DFT results

DFT-r2SCAN run on Sc₃MgZr₄ (#2) finished: mean atoms-in-molecules (AIM) charge on Sc = 0.83 e, mean atoms-in-molecules (AIM) charge on Mg = 0.76 e, mean atoms-in-molecules (AIM) charge on Zr = -0.81 e
DFT-r2SCAN run on FeIr₅ (#38) finished: mean atoms-in-molecules (AIM) charge on Fe = 0.80 e, mean atoms-in-molecules (AIM) charge on Ir = -0.16 e
DFT-r2SCAN run on Au2In3Ga (P-4m2) finished: mean atoms-in-molecules (AIM) charge on Au = -1.10 e, mean atoms-in-molecules (AIM) charge on In = 0.60 e, mean atoms-in-molecules (AIM) charge on Ga = 0.41 e
DFT-r2SCAN run on Na₃IrO₄ (#65) finished: mean atoms-in-molecules (AIM) charge on Na = 0.87 e, mean atoms-in-molecules (AIM) charge on Ir = 1.91 e, mean atoms-in-molecules (AIM) charge on O = -1.13 e
DFT-r2SCAN run on Zr₄CN (#74) finished: mean atoms-in-molecules (AIM) charge on Zr = 1.09 e, mean atoms-in-molecules (AIM) charge on C = -2.34 e, mean atoms-in-molecules (AIM) charge on N = -2.00 e
r²SCAN+U run on Sr3La2CoFe4O15 (R-3m) finished: mean atoms-in-molecules (AIM) charge on Sr = 1.63 e, mean atoms-in-molecules (AIM) charge on La = 2.19 e, mean atoms-in-molecules (AIM) charge on Co = 1.62 e, mean atoms-in-molecules (AIM) charge on Fe = 1.96 e, mean atoms-in-molecules (AIM) charge on O = -1.25 e
DFT-r2SCAN run on NaCuHfSe₂S (#63) finished: mean atoms-in-molecules (AIM) charge on Na = 0.88 e, mean atoms-in-molecules (AIM) charge on Cu = 0.37 e, mean atoms-in-molecules (AIM) charge on Hf = 2.12 e, mean atoms-in-molecules (AIM) charge on Se = -1.09 e, mean atoms-in-molecules (AIM) charge on S = -1.19 e
r²SCAN+rVV10 run on CrO₃ (#40) finished: mean atoms-in-molecules (AIM) charge on Cr = 2.20 e, mean atoms-in-molecules (AIM) charge on O = -0.73 e
r²SCAN+U run on BiCr2SbO8 (Cmmm) finished: mean atoms-in-molecules (AIM) charge on Bi = 2.64 e, mean atoms-in-molecules (AIM) charge on Cr = 1.95 e, mean atoms-in-molecules (AIM) charge on Sb = 3.09 e, mean atoms-in-molecules (AIM) charge on O = -1.20 e
DFT-r2SCAN run on SrRhZnSi₂ (#119) finished: mean atoms-in-molecules (AIM) charge on Sr = 1.36 e, mean atoms-in-molecules (AIM) charge on Rh = -0.94 e, mean atoms-in-molecules (AIM) charge on Zn = 0.12 e, mean atoms-in-molecules (AIM) charge on Si = -0.26 e
DFT-r2SCAN run on Y5MgRh6 (Immm) finished: mean atoms-in-molecules (AIM) charge on Y = 1.60 e, mean atoms-in-molecules (AIM) charge on Mg = 1.55 e, mean atoms-in-molecules (AIM) charge on Rh = -1.59 e
DFT-r2SCAN run on Sr₂Au₄GaAl₃ (#115) finished: mean atoms-in-molecules (AIM) charge on Sr = 1.42 e, mean atoms-in-molecules (AIM) charge on Au = -1.94 e, mean atoms-in-molecules (AIM) charge on Ga = 0.28 e, mean atoms-in-molecules (AIM) charge on Al = 1.55 e
DFT-r2SCAN run on BaZnIn₂Sn (#44) finished: mean atoms-in-molecules (AIM) charge on Ba = 1.25 e, mean atoms-in-molecules (AIM) charge on Zn = -0.23 e, mean atoms-in-molecules (AIM) charge on In = -0.28 e, mean atoms-in-molecules (AIM) charge on Sn = -0.46 e
DFT-r2SCAN run on CaSc5Ag6 (Immm) finished: mean atoms-in-molecules (AIM) charge on Ca = 1.32 e, mean atoms-in-molecules (AIM) charge on Sc = 1.53 e, mean atoms-in-molecules (AIM) charge on Ag = -1.50 e
DFT-r2SCAN run on Ti₂Pd₃Au₂ (#12) finished: mean atoms-in-molecules (AIM) charge on Ti = 1.58 e, mean atoms-in-molecules (AIM) charge on Pd = -0.47 e, mean atoms-in-molecules (AIM) charge on Au = -0.87 e
r²SCAN+U run on KSrUBr₆ (#163) finished: mean atoms-in-molecules (AIM) charge on K = 0.87 e, mean atoms-in-molecules (AIM) charge on Sr = 1.60 e, mean atoms-in-molecules (AIM) charge on U = 2.03 e, mean atoms-in-molecules (AIM) charge on Br = -0.75 e
r²SCAN+rVV10 run on Cs4PdP2Se8 (P21/c) finished: mean atoms-in-molecules (AIM) charge on Cs = 0.81 e, mean atoms-in-molecules (AIM) charge on Pd = 0.16 e, mean atoms-in-molecules (AIM) charge on P = 0.56 e, mean atoms-in-molecules (AIM) charge on Se = -0.56 e
DFT-r2SCAN run on Ca₃Ni₂Ge₄ (#12) finished: mean atoms-in-molecules (AIM) charge on Ca = 1.36 e, mean atoms-in-molecules (AIM) charge on Ni = -0.47 e, mean atoms-in-molecules (AIM) charge on Ge = -0.79 e
DFT-r2SCAN run on FeNi₅Al₄ (#123) finished: mean atoms-in-molecules (AIM) charge on Fe = 0.43 e, mean atoms-in-molecules (AIM) charge on Ni = -1.57 e, mean atoms-in-molecules (AIM) charge on Al = 1.86 e
DFT-r2SCAN run on BaNiN (Pnma) finished: mean atoms-in-molecules (AIM) charge on Ba = 1.32 e, mean atoms-in-molecules (AIM) charge on Ni = 0.13 e, mean atoms-in-molecules (AIM) charge on N = -1.45 e
DFT-r2SCAN run on Sc₁₄HfZr (#38) finished: mean atoms-in-molecules (AIM) charge on Hf = -3.00 e, mean atoms-in-molecules (AIM) charge on Zr = -2.21 e
DFT-r2SCAN run on KNa7Pb2O7 (P21/c) finished: mean atoms-in-molecules (AIM) charge on K = 0.82 e, mean atoms-in-molecules (AIM) charge on Na = 0.85 e, mean atoms-in-molecules (AIM) charge on Pb = 1.36 e, mean atoms-in-molecules (AIM) charge on O = -1.36 e
r²SCAN+rVV10 run on C6H9Br2IN2 (P-1) finished: mean atoms-in-molecules (AIM) charge on C = 0.26 e, mean atoms-in-molecules (AIM) charge on H = 0.21 e, mean atoms-in-molecules (AIM) charge on N = -1.32 e, mean atoms-in-molecules (AIM) charge on I = 0.16 e, mean atoms-in-molecules (AIM) charge on Br = -0.47 e
DFT-r2SCAN run on InRh₃Te₅ (#10) finished: mean atoms-in-molecules (AIM) charge on In = 0.62 e, mean atoms-in-molecules (AIM) charge on Rh = -0.33 e, mean atoms-in-molecules (AIM) charge on Te = 0.07 e
DFT-r2SCAN run on VNi₄Pt₃ (#139) finished: mean atoms-in-molecules (AIM) charge on V = 1.25 e, mean atoms-in-molecules (AIM) charge on Ni = 0.13 e, mean atoms-in-molecules (AIM) charge on Pt = -0.59 e
r²SCAN+rVV10 run on C₈H₈N₂O₄S₂ (#2) finished: mean atoms-in-molecules (AIM) charge on C = 0.09 e, mean atoms-in-molecules (AIM) charge on H = 0.17 e, mean atoms-in-molecules (AIM) charge on O = -1.36 e, mean atoms-in-molecules (AIM) charge on N = -1.46 e, mean atoms-in-molecules (AIM) charge on S = 3.15 e
r²SCAN+U run on Cs₂Mn(AsO₄)(CO₃) (#11) finished: mean atoms-in-molecules (AIM) charge on Cs = 0.90 e, mean atoms-in-molecules (AIM) charge on Mn = 1.84 e, mean atoms-in-molecules (AIM) charge on C = 2.35 e, mean atoms-in-molecules (AIM) charge on As = 2.78 e, mean atoms-in-molecules (AIM) charge on O = -1.25 e
DFT-r2SCAN run on Ti₆NbMo₂ (#164) finished: mean atoms-in-molecules (AIM) charge on Ti = 0.72 e, mean atoms-in-molecules (AIM) charge on Nb = -1.61 e, mean atoms-in-molecules (AIM) charge on Mo = -1.35 e
DFT-r2SCAN run on Sr₂CuO₂F (#166) finished: mean atoms-in-molecules (AIM) charge on Sr = 1.60 e, mean atoms-in-molecules (AIM) charge on Cu = 0.44 e, mean atoms-in-molecules (AIM) charge on O = -1.38 e, mean atoms-in-molecules (AIM) charge on F = -0.89 e
DFT-r2SCAN run on RhPdPtSb (#129) finished: mean atoms-in-molecules (AIM) charge on Rh = -0.27 e, mean atoms-in-molecules (AIM) charge on Pd = -0.11 e, mean atoms-in-molecules (AIM) charge on Pt = -0.39 e, mean atoms-in-molecules (AIM) charge on Sb = 0.77 e
DFT-r2SCAN run on Ba₆Sc₂Ga₄O₁₅ (#13) finished: mean atoms-in-molecules (AIM) charge on Ba = 1.57 e, mean atoms-in-molecules (AIM) charge on Sc = 2.11 e, mean atoms-in-molecules (AIM) charge on Ga = 1.85 e, mean atoms-in-molecules (AIM) charge on O = -1.40 e
r²SCAN+rVV10 run on C₇H₈N₂O₈ (#2) finished: mean atoms-in-molecules (AIM) charge on C = 1.10 e, mean atoms-in-molecules (AIM) charge on H = 0.59 e, mean atoms-in-molecules (AIM) charge on O = -1.24 e, mean atoms-in-molecules (AIM) charge on N = -1.27 e